Computed values

compound, symmetry, case, method, remark, result
surface reaction CHC(O)CF2O_ads → CHC(CF2)O_ads + O_ads on single-crystal Cu(111), -, -, RPBE//rev-vdW-DF2, not checked against measurements, reaction energy (each species adsorbed separately) 1.11 eV
wurtzite AlN, P63mc, "Zn on Al's site next to interstitial H, in its lowest form at each charge", HSEsol, not checked against measurements, lowest principal value of the elastic dipole (positive if it expands the crystal) (charge 0) 9.3 eV; middle principal value of the elastic dipole (positive if it expands the crystal) (charge 0) 9.3 eV; highest principal value of the elastic dipole (positive if it expands the crystal) (charge 0) 13.0 eV
elementary step Co(CH3N(CH2)CH2CH2N(CH3)CH3)* ⟶ Co* + CH3N(CH2)CH2CH2N(CH3)CH3* on Al/Co-terminated CoAl(110), -, -, harmonic transition-state theory on optB88-vdW//rev-vdW-DF2, the same calculation in rev-vdW-DF2 missed its lab check on barriers; the program warned about an electronic state; DFT didn't follow the whole path; the saddle is mainly another motion than the bond's breaking, "log10 of the forward rate constant in s⁻¹ (200 °C) -1.4; log10 of the forward rate constant in s⁻¹ (300 °C) 1.3; log10 of the forward rate constant in s⁻¹ (400 °C) 3.1; log10 of the backward rate constant in s⁻¹ (300 °C, per site at unit coverages) 4.0"
tetragonal rutile stannic oxide, -, "Mg_i migration, path: the lowest for long-range travel along one line, charge +2", HSE06, not checked against measurements, migration barrier 0.29 eV; migration volume (positive if pressure raises the barrier) 2.0 Å³; slope of the migration barrier with tensile biaxial strain in the (001) plane -33 meV/%; slope of the migration barrier with tensile strain under uniaxial stress along [100] -7 meV/%
gas-phase formation of Ni(CH3)Cl and Al(CH3)2Cl from NiCl2 and Al(CH3)3 via ligand exchange, -, -, r²SCAN-D4//ωB97X-D3(BJ), not checked against measurements, reaction enthalpy at 298 K -7.5 kJ/mol
elementary step CO2* + * → CO* + O* on Mo3Si(110) with Si termination, -, -, harmonic transition-state theory on RPBE//rev-vdW-DF2, "the reactant is unbound in this method, so this means little", log10 of the forward rate constant in s⁻¹ (200 °C) 12.3; log10 of the forward rate constant in s⁻¹ (300 °C) 12.6; log10 of the forward rate constant in s⁻¹ (400 °C) 12.8
bixbyite yttrium(III) oxide, -, "pair made of an oxygen monovacancy and an interstitial hydrogen atom, charge -1, atom: O with 4 Y at 2.21 to 2.29 Å, 2.5 Å from the defect", r²SCAN ΔSCF, such values missed their lab check, core-level O 1s binding-energy shift (relative to the perfect crystal) -0.37 eV; initial-state part of the O 1s shift (relative to the perfect crystal) -0.39 eV; final-state (screening) part of the O 1s shift (relative to the perfect crystal) 0.02 eV
non-crystalline Si3N4 with 4.3 surface NH2 and 4.3 surface NH per square nanometer, -, "reaction RuCpEt(CO)2 → Ru(C5H5)Et(CO)* + CO (RuCpEt(CO)2 = dicarbonyl(cyclopentadienyl)(ethyl)ruthenium) at a full inhibitor layer of acetylacetone (enol) (bound by Hacac + NH2* → C5H7O2* + NH3; 3.4 per nm²), less one molecule per cell,, cell footprint 1.16 nm², gas pressure set to 10 Pa", transition-state theory on r²SCAN+rVV10, not checked against measurements; a higher saddle may lie on the way; its edge-sharing tetrahedra may be unusually reactive; no saddle was found; one patch of a glass that a learned potential made; the products lie above the transition state; the slab has a lower form; with estimated vibrations, "log10 of the net rate per site in s⁻¹, ignoring competing reactions (150 °C) -28.9; log10 of the net rate per site in s⁻¹, ignoring competing reactions (250 °C) -23.8; log10 of the net rate per site in s⁻¹, ignoring competing reactions (350 °C) -20.3"
first transition state in the aqueous oxidation of the Si-Si bond of SiH2(OH)-SiH2BH3⁻ (a cluster model of boron-doped silicon) by HO2⁻, -, "3 further explicit waters, etchant at 1 mol/L, multistep oxidation; at this point: Si-O forms", ωB97M-V/SMD//B3LYP-D4, continuum solvation is poor at so high a charge, Si-Si Wiberg bond order (bond to the leaving group) 0.96; intrinsic atomic orbital charge on the central Si 0.82 e; intrinsic atomic orbital charge on the leaving Si 0.29 e; Si-O Wiberg bond order (forming bond) 0.21
the gas-phase reaction In(acac)3 + NH3 → In(NH2)(acac)2 + Hacac, -, acac: acetylacetonato, PBE0-D3(BJ), not checked against measurements, reaction enthalpy at 298 K 95.7 kJ/mol; reaction entropy at 298 K and 1 bar 66 J/(mol K)
solution-phase equilibrium C6H4N3⁻ + [Zn(H2O)6]²⁺ ⇌ [Zn(C6H4N3)(H2O)5]⁺ + H2O (solvent: water), -, "ligand, in any protonation state: benzotriazole", ωB97M-V/SMD//B3LYP-D4 with no outer waters, this method missed its lab check; the method's mean absolute error on like measurements is 8.1 log units, log10 of the binding constant at 25 °C 6.4; standard Gibbs energy of reaction at 25 °C -36.6 kJ/mol
clean TiN(100) surface after addition of 8.4 F/nm², -, "recoil ejection of F from the surface, outermost F atom with 1 F-Ti bond to the surface, recoil along the outward surface normal, 0.71 nm² cell, 0 K", PBEsol on r²SCAN geometries, not checked against measurements, frozen-atom removal energy (to take neutral F far away with every atom frozen) 6.04 eV
oxygen vacancy in amorphous indium–gallium–zinc oxide (In:Ga:Zn atomic ratio 10:1:1), -, -, HISS, a learned potential made the glass; not checked against measurements, standard deviation over samples of the long-range migration barrier from the deepest site (charge +2) 0.09 eV
interstitial C near the interface of SiO2 on the polar faces of 4H-SiC, -, "4.2 Å into the 4H-SiC from interface 1, the Si face, (0001), of 4H-SiC against SiO2, bonded to 1 C + 2 Si at charge +2, bonded to 1 C + 3 Si at charge -2", HSE06, one site in one model; a lower state of another sort isn't counted; its depth differs with its charge; this method missed its lab check, transition level above valence band of 4H-SiC (0/-1) 2.60 eV; transition level below conduction band of 4H-SiC (0/-1) 0.53 eV; transition level above valence band of amorphous SiO2 (0/-1) 4.72 eV; transition level below conduction band of amorphous SiO2 (0/-1) 2.75 eV
isolated Rh adatom at an Mn-alloyed B-type step edge on Rh(111) (Mn in alternate edge sites), -, -, PBEsol, "the same calculation in r2SCAN+rVV10 missed its lab check on metal adatoms; the adatom is metastable, as it's lower once it enters or rearranges the surface; the added element's arrangement is assumed", "adsorption energy at the step's foot, from the free atom (negative if bound) -5.958 eV"
nickel monoaluminide, "Pm-3m, cubic", tantalum-on-nickel substitution, RPBE on r²SCAN geometries, not checked against measurements, solution energy (against bulk Ta and bulk Ni) 2.71 eV
amorphous HfO2 with 6.7 OH per 100 Å² of surface, -, "reaction Ru(tmm)(CO)3 → Ru(tmm)(CO)2* + CO (Ru(tmm)(CO)3 = tricarbonyl(trimethylenemethane)ruthenium) at a full inhibitor layer of (dimethylamino)trimethylsilane (bound by SiMe3(NMe2) + H* → SiC3H9* + C2H7N; 2.5 per nm²), less one molecule per cell,, cell footprint 1.19 nm², gas pressure set to 10 Pa", transition-state theory on ωB97M-V//r²SCAN+rVV10, not checked against measurements; an unconfirmed saddle; one patch of a glass that a learned potential made; the top may be a constrained point on the way into the layer; with estimated vibrations, Arrhenius activation energy of the reaction from the adsorbed state (250 °C) 1.73 eV; log10 of the rate constant of the reaction from the adsorbed state in s⁻¹ (250 °C) -3.5; log10 of the reverse rate constant in s⁻¹ (250 °C) 4.6; log10 of the reaction probability per collision (250 °C) -14.3
the gas-phase dissociative ionization e⁻ + Ag(N2) → Ag + N2⁺ + 2 e⁻, -, -, ωB97M-V//ωB97X-D3(BJ), "not checked against measurements; unsure, as CCSD(T) disagrees", thermochemical threshold energy at 0 K 15.95 eV
dissociative electron attachment to gas-phase Si(SiH3)Cl3 yielding Cl⁻ and Si(SiH3)Cl2, -, -, r²SCAN-D4//ωB97X-D3(BJ), not checked against measurements, thermochemical threshold energy at 0 K 0.92 eV
monoclinic zirconium oxide, "P2_1/c, monoclinic", "titanium-on-zirconium substitution, charge +1, spin 1/2, about C1 symmetry, nucleus: O with 3 Zr at 2.16 to 2.24 Å and 1 Ti at 2.29 Å, 2.85 Å from the atom with the most spin", DD-PBE0 on HSE06 geometries, "a lower, rearranged state exists", isotropic ¹⁷O hyperfine coupling a -3.33 MHz; axial ¹⁷O hyperfine coupling b (A∥ = a + 2b) -3.38 MHz; quadrupole coupling eQVzz/h of ¹⁷O -1.61 MHz; net spin on the atom (in its Voronoi cell) 0.018 electrons
H/Si(001)-(2×1) with ε∥ = −1.5%, -, "reaction H* + H* → H2(g) (recombinative desorption) with one atom from each of two neighbouring top atoms that aren't dimerised (SiH-H and SiH-H), 2.29 nm² surface cell", transition-state theory on RPBE//r²SCAN+rVV10, r2SCAN+rVV10 missed its lab check on barriers; a lower path may exist, log10 of the rate constant of crossing the barrier in s⁻¹ (400 °C) -5.0; log10 of the rate constant of crossing the barrier in s⁻¹ (600 °C) -0.7; log10 of the rate constant of crossing the barrier in s⁻¹ (800 °C) 2.0; log10 of the rate constant of crossing the barrier in s⁻¹ (1000 °C) 3.8
"clean NiSi(010) (Pnma setting, b the shortest axis)", -, "surface Ni atom (bonded to H and 4 Si; 0.1 Å above the adsorbate-free surface's top heavy atom) beside intact adsorbed SiH3Cl, adsorbed at an areal density of 0.89/nm²", r²SCAN ΔSCF on r²SCAN+rVV10 geometries, "its lab check passed, but had no case like this; the thin slab distorts; the surface is metastable, as it has a lower form; partly dissociated, with a bond stretched by over 18%; at best metastable, as a reacted form is lower", core-level Ni 2p3/2 binding-energy shift (relative to the substrate's own line) -0.82 eV; initial-state part of the Ni 2p3/2 shift (relative to the substrate's own line) -0.79 eV; final-state (screening) part of the Ni 2p3/2 shift (relative to the substrate's own line) -0.03 eV
interstitial H atom in the vicinity of the a-Al2O3/a-SiO2 interface, -, "d = 4.9 Å from interface 2 into a-Al2O3, bonding: 1 O (q = +1), 2 Al (q = -1), EF = VBM of a-Al2O3, reference: molecular H2", r²SCAN, one site in one model; includes a wider rearrangement of the stack; not converged with the cell's size; not checked against measurements, formation energy (charge -1) 3.34 eV
single H adatom supported on a MoS2 monolayer sheet, -, -, transition-state theory on HSE06//r²SCAN+rVV10 with r²SCAN+rVV10's prefactor, the same calculation in r2SCAN+rVV10 missed its lab check on barriers, rate per path of hopping in the easiest direction (25 °C) 460000 s⁻¹; rate per path of hopping in the easiest direction (100 °C) 1.5e+07 s⁻¹; rate per path of hopping in the easiest direction (250 °C) 8.3e+08 s⁻¹; rate per path of hopping in the easiest direction (400 °C) 8.1e+09 s⁻¹
As-site-doped GaAs (F-43m) with 6.9×10²⁰ Ge atoms per cm³ (3.12% of that sublattice), -, "neutral dopants in a periodic supercell, undoped r2SCAN lattice parameters, without SOC", r²SCAN, not checked against measurements, energy of the conduction valley at L relative to the band edge (undoped host) 0.409 eV; change on doping in the energy of the conduction valley at L relative to the band edge -0.014 eV
TeOCl + O⁺ + 2e⁻ channel in the electron ionization of gas-phase TeO2Cl, -, -, B2GP-PLYP-D3(BJ)//ωB97X-D3(BJ), not checked against measurements, thermochemical threshold energy at 0 K 15.88 eV
a-InGaZnO4 functionalized with OH at 6.9 groups/nm², -, "Al atom (bonded to 3 C, and to O of the surface) of intact adsorbed AlMe3, adsorbed at an areal density of 0.86/nm²", r²SCAN ΔSCF on r²SCAN+rVV10 geometries, "not checked against measurements; one small patch, and a learned potential made the glass; the surface is metastable, as it has a lower form; at best metastable, as a reacted form is lower", core-level Al 2p3/2 binding-energy shift (relative to Al bonded to 3 C in gaseous AlMe3) -2.34 eV; initial-state part of the Al 2p3/2 shift (relative to Al bonded to 3 C in gaseous AlMe3) -1.15 eV; final-state (screening) part of the Al 2p3/2 shift (relative to Al bonded to 3 C in gaseous AlMe3) -1.19 eV
gallium(III) nitride, -, "pair made of a scandium-on-gallium substitution and a gallium monovacancy, μ_tot(q = -2) = 1 μB, μ_tot(q = -3) = 0 μB", HISS, "from an extrapolated curve; such barriers missed their lab check, and real ones can be far lower", classical capture barrier from the configuration-coordinate curves (hole capture at charge -3) 1.50 eV
"hydroxylated anatase TiO2(001), with 4.7 terminal OH per nm²", -, "reaction O-H* + Ti(OiPr)4 → O-Ti(OiPr)3* + iPrOH (first ligand exchange), 1.28 nm² cell", HSE06-D3(BJ)//r²SCAN+rVV10, r2SCAN+rVV10 missed its lab check on barriers; a barrierless path may exist; a lower path may exist, "activation barrier (from the adsorbed state) 0.21 eV; transition-state energy (relative to the separated reactants) -1.51 eV; reverse barrier (from the adsorbed products) 0.07 eV; overall barrier (largest rise from any state to a later one, desorption included) 0.89 eV"
pair of neutral Ne and Fe atoms in vacuum, -, "lowest-energy state found, with respect to the isolated atoms", scalar-relativistic LDA, not checked against measurements, interaction energy (0.15 Å apart) 9002.6 eV; interaction energy (0.2 Å apart) 5111.2 eV; interaction energy (0.25 Å apart) 3189.4 eV; interaction energy (0.3 Å apart) 2144.5 eV; interaction energy (0.35 Å apart) 1491.9 eV; interaction energy (0.4 Å apart) 1024.2 eV
sinoite (disilicon dinitride oxide), -, "silicon monovacancy, net magnetization 0 μB (q = 0), 1 μB (q = -1), metastable geometry for q = -1", HSE06, "one charge is never the lowest (negative U); such barriers missed their lab check, and real ones can be far lower", classical capture barrier from the configuration-coordinate curves (electron capture at charge 0) 1.19 eV; Marcus capture barrier (electron capture at charge 0) 1.09 eV; classical capture barrier from the configuration-coordinate curves (hole capture at charge -1) 1.18 eV; Marcus capture barrier (hole capture at charge -1) 0.91 eV
H atom adsorbed on the Ir(111) surface, -, -, rev-vdW-DF2, -, net Bader charge on the adsorbate -0.06 e; work function change on adsorption (one adsorbate per 1.03 nm²) -0.02 eV; highest harmonic wavenumber of the adsorbate 2122 cm-1